First-principles data

Ga$_{3}$InP$_{2}$Sb$_{2}$ [Cmm2], uniaxial strain ε = +3% along [100] by r²SCAN -> cell volume per atom 26.1 Å³ per atom
GeNiO$_{3}$ [Cmcm] by CHGNet 0.3.0 (machine-learned potential) -> cell volume per atom 9.6 Å³ per atom
Cd$_{2}$Pb$_{4}$SeTe$_{5}$ [C2/m], -3% equibiaxial strain in (001) by GGA-PBEsol -> cell volume per atom 29.7 Å³ per atom
MgSTe$_{4}$Zn$_{4}$ [I$\bar{4}$m2] by GGA-PBEsol -> cell volume per atom 27.0 Å³ per atom
CrFe$_{5}$Pt [R3m] by GGA-PBEsol -> cell volume per atom 11.8 Å³ per atom
Pt$_{3}$Se$_{4}$Te$_{2}$ [Cm], 3 GPa by rev-vdW-DF2 -> cell volume per atom 21.0 Å³ per atom
MnPt2 [C2/m] by SevenNet-0 (machine-learned potential) -> cell volume per atom 15.2 Å³ per atom
Hg$_{2}$MgSeTe$_{3}$Zn [Aem2] by HSE06 -> cell volume per atom 31.4 Å³ per atom
S$_{2}$Y [C2/m] by r²SCAN+D3(BJ) -> cell volume per atom 22.6 Å³ per atom
Co5Si6 [Immm] by HSE06 -> cell volume per atom 10.9 Å³ per atom
Pt4Au2InGa [P4/mmm] by PET-MAD-S 1.6 (machine-learned potential) -> cell volume per atom 16.3 Å³ per atom
CGe$_{6}$Si$_{5}$ [Pm], 3 GPa by r²SCAN -> cell volume per atom 19.0 Å³ per atom
FeHf$_{2}$P$_{2}$Pd [P$\bar{4}$m2] by B1WC -> cell volume per atom 15.9 Å³ per atom
As$_{4}$Cd$_{2}$GeSn [Ama2] by PET-OMat-S (machine-learned potential) -> cell volume per atom 28.4 Å³ per atom
Co$_{2}$Rh$_{3}$Ru$_{3}$ [Pmm2], 5 GPa by BEEF-vdW (remark: doubtful) -> cell volume per atom 13.1 Å³ per atom
S$_{2}$Se [R$\bar{3}$m] by rev-vdW-DF2 -> cell volume per atom 21.4 Å³ per atom